Calculated properties

La3Ni2Ga4 (C2/m)
functional: r2SCAN meta-GGA
ΔEf: -0.62 eV atom⁻¹

Fr2TiTe3 (Cmcm)
functional: r2SCAN+rVV10
ΔEf: -1.11 eV atom⁻¹

BaMgAu2 (Pnma)
functional: r2SCAN meta-GGA
ΔEf: -0.73 eV atom⁻¹

Hf3MoB4 (Pm)
functional: r2SCAN meta-GGA
ΔEf: -0.77 eV atom⁻¹